| crystal | case | theory | remark | result |
|---|---|---|---|---|
| hydroxylated monoclinic HfO2(-111) with 2.3 terminal OH, 2.3 bridging OH and 2.3 H2O per nm², with ClF3 adsorbed | coverage 0.76 per nm², intact | HSE06-D3//r2SCAN+rVV10 | not checked against measurements; partly dissociated, with a bond stretched by over 18% | adsorption energy (negative if bound) -1.52 eV |
| MoOCl4 adsorbed on Mo/Si-terminated tetragonal MoSi2(110) | - | optB88-vdW//rev-vdW-DF2 | the same calculation in rev-vdW-DF2 missed its lab check | adsorption energy (negative if bound) -4.93 eV; formation energy (against Mo(s), HCl(g), H2O(g) and H2(g)) -6.09 eV |
| PhEt adsorbed on Ru(0001) | PhEt: ethylbenzene | r2SCAN+rVV10//rev-vdW-DF2 | the same calculation in rev-vdW-DF2 missed its lab check | adsorption energy (negative if bound) -3.04 eV; formation energy (against CH4(g) and H2(g)) 5.53 eV |
| CO adsorbate on non-crystalline SiO2 with an areal density of 4.1 OH groups per nm² | coverage 0.69 per nm², intact | CCSD(T)-corrected RPA+rSE//r2SCAN+rVV10 | this method missed its lab check; one small patch, and a learned potential made the glass; the surface is metastable, as it has a lower form | adsorption energy (negative if bound) -0.28 eV |